First-principles data

- one P atom on free-standing single-layer 1H-MoS2 bearing one top-face O-for-S substitution: rev-vdW-DF2 on r²SCAN+rVV10 geometries (remark: r2SCAN+rVV10 missed the one such barrier measured; bonds of the sheet break open; a trap on the path costs more to leave; the atom probably desorbs more easily than it passes; partly strain, at r2SCAN+rVV10's lattice constant) permeation barrier from above, referenced to the landing site 3.46 eV, permeation barrier from below, referenced to the landing site 3.28 eV